Calculated properties

Task: estimate the rev-vdW-DF2 result for solid Nb(acac)(OMe)3Cl (molecular crystal, space group Pbca, 8 formula units per primitive cell).
Answer: density 1.754 g/cc, min(a, b, c) 12.298 Å, intermediate unit cell dimension 12.879 Å and longest unit-cell edge 15.332 Å

Q: What does DD-r²SCAN give for interstitial O next to interstitial O in monoclinic HfO2 (P21/c) (in its lowest form at each charge) (remark: not checked against measurements)?
A: The (+2/+1) double donor level above the valence band is 1.45 eV, the ∂(ε(+2/+1) − E_VBM)/∂P is 6 meV/GPa and the pressure derivative of the (+2/+1) level depth below the conduction-band minimum is 2 meV/GPa.